Simulation summary

Within PBEsol, CaCoF5 (C2/m) is found to have a volume of 14.5 Å³/atom.
Within r2SCAN, As4U3 (I-43d) is found to have a volume of 22.7 Å³/atom.
GaN2Y (P3m1) was studied in PET-OMAD-S (machine-learned potential), where its volume equals 14.6 Å³/atom.
Co4Mo3Ni5 (P4/mmm) (uniaxially strained by -2.25% along [110]) was studied in r2SCAN, where its volume equals 11.4 Å³/atom.
Within HSE06, Ca2AlTaO6 (Fm-3m) is found to have a volume of 11.3 Å³/atom.
Within LDA, Ga2Ir2Mg (P4/mbm) (at a pressure of 3 GPa) is found to have a volume of 14.5 Å³/atom.
Within HSE06, MnPd9Ta2 (P4/mmm) is found to have a volume of 15.2 Å³/atom.
Ga4Pt2Zn3 (C2/m) was studied in r2SCAN, where its volume equals 15.9 Å³/atom.
Within GFN1-xTB (tight binding), S3W (Pm-3m) (uniaxially strained by +0.5% along [111]) (remark: doubtful: the k-mesh, or the interpolation on it, may be too coarse) is found to have a volume of 25.4 Å³/atom.
Ag2Pd5Te (I4mm) (uniaxially strained by -2.4% along [001]) was studied in SevenNet-0 (machine-learned potential), where its volume equals 17.0 Å³/atom.
Ga4Pd2Sc (R-3m) (uniaxially strained by -2% along [11-20]) was studied in PBEsol, where its volume equals 16.3 Å³/atom.
BaSbO3 (C2/m) was studied in HSE06, where its volume equals 15.2 Å³/atom.